First-principles data

crystal; case; method; remark; result
Ge(111), with one H on each top Ge atom; ordered monolayer of the alkene C14H28 (Ge-H* + R-CH=CH2 → Ge-CH2CH2R*, R = dodecyl), 3.61 molecules per nm², 1 per cell; optB88-vdW on rev-vdW-DF2 geometries; "this kind of calculation missed its lab check; such changes were mostly too negative"; coating-induced vacuum level shift without band bending -0.74 eV
clean Al(111); ordered monolayer of the carboxylic acid C12H24O2 (R-COOH → RCOO* + ½ H2, R = undecyl), grafting density 4.84 molecules/nm², 1 per simulation cell; rev-vdW-DF2; "this kind of calculation missed its lab check; such changes were mostly too negative; a thicker slab binds a little more weakly"; ΔWF upon coating -1.69 eV
bare m-WO3(001) surface; ordered monolayer of the phosphonic acid C6H6F9O3P (R-PO(OH)2 → RPO3H* + H*, R = 1H,1H,2H,2H-perfluorohexyl, H* on a surface anion), grafting density 1.84 molecules/nm², 1 per simulation cell; BEEF-vdW on rev-vdW-DF2 geometries; "this kind of calculation missed its lab check; such changes were mostly too negative; protons moved, so the layer isn't quite the equation's product"; coating-induced vacuum level shift without band bending -0.49 eV
OH-saturated 4H-SiC(0001), each outermost Si carrying one OH; ordered monolayer of the aminosilane C16H37NSi (O-H* + R-SiMe2(NMe2) → O-SiMe2R* + HNMe2, R = dodecyl), grafting density 2.04 molecules/nm², 1 per simulation cell; rev-vdW-DF2; "this kind of calculation missed its lab check; on the hexagonally stacked one of this polytype's two terraces; such changes were mostly too negative; the uncoated slab has two close forms, which differ in work function"; coating-induced vacuum level shift without band bending 0.06 eV
bare wurtzite ZnO(10-10); ordered monolayer of the carboxylic acid C9H18O2 (R-COOH → RCOO* + H*, R = octyl, H* on a surface anion), 4.47 molecules per nm², 3 per cell; rev-vdW-DF2; "this kind of calculation missed its lab check; such changes were mostly too negative"; coating-induced vacuum level shift without band bending -0.68 eV
clean Ir(111); ordered monolayer of the carboxylic acid C7H6O2 (R-COOH → RCOO* + ½ H2, R = phenyl), grafting density 5.24 molecules/nm², 2 per simulation cell; optB88-vdW on rev-vdW-DF2 geometries; "this kind of calculation missed its lab check; such changes were mostly too negative; noisy by about 0.05 eV"; ΔWF upon coating -2.44 eV
bare (100) surface of ZrN; ordered monolayer of the thiol C12H26S (R-SH → RS* + ½ H2, R = dodecyl), grafting density 3.18 molecules/nm², 1 per simulation cell; r2SCAN+rVV10 on rev-vdW-DF2 geometries; "this kind of calculation missed its lab check; such changes were mostly too negative"; ΔWF upon coating 0.98 eV
bare rutile SnO2(110); ordered monolayer of the phosphonic acid C7H9O3P (R-PO(OH)2 → RPO3H* + H*, R = benzyl, H* on a surface anion), grafting density 4.66 molecules/nm², 2 per simulation cell; BEEF-vdW on rev-vdW-DF2 geometries; "this kind of calculation missed its lab check; sensitive to the slab's thickness; such changes were mostly too negative; not every molecule is bonded to the surface; a proton has passed between the heads, so the equation gives their average form; may be far off, as the layer closes the slab's gap"; coating-induced vacuum level shift without band bending -1.17 eV
bare tetragonal SrTiO3(001), TiO2-ended; ordered monolayer of the alcohol C4H10O (R-OH → RO* + H*, R = butyl, H* on a surface anion), grafting density 4.95 molecules/nm², 3 per simulation cell; BEEF-vdW on rev-vdW-DF2 geometries; "this kind of calculation missed its lab check; such changes were mostly too negative; protons moved, so the layer isn't quite the equation's product"; coating-induced vacuum level shift without band bending -1.22 eV
bare (110) surface of RuAl; ordered monolayer of the alcohol C12H26O (R-OH → RO* + ½ H2, R = dodecyl), grafting density 5.32 molecules/nm², 2 per simulation cell; r2SCAN+rVV10 on rev-vdW-DF2 geometries; "this kind of calculation missed its lab check; r2SCAN+rVV10's magnetism here may be an artefact; such changes were mostly too negative"; ΔWF upon coating -2.22 eV
bare rutile TiO2(110); ordered monolayer of the carboxylic acid C7H5F9O2 (R-COOH → RCOO* + H*, R = 1H,1H,2H,2H-perfluorohexyl, H* on a surface anion), grafting density 2.61 molecules/nm², 1 per simulation cell; optB88-vdW on rev-vdW-DF2 geometries; "this kind of calculation missed its lab check; sensitive to the slab's thickness; such changes were mostly too negative"; coating-induced vacuum level shift without band bending -0.24 eV
bare Pt(111); ordered monolayer of the phosphonic acid C6H7O3P (R-PO(OH)2 → RPO3H* + ½ H2, R = phenyl), 5 molecules per nm², 2 per cell; rev-vdW-DF2; "this kind of calculation missed its lab check; such changes were mostly too negative; includes a rearrangement of the surface"; ΔWF upon coating -2.63 eV